Simulation summary

Task: estimate the r2SCAN meta-GGA result for NiRu2Hf3 (space group P4/mmm, no. 123).
Answer: calculated band-gap energy 0.00 eV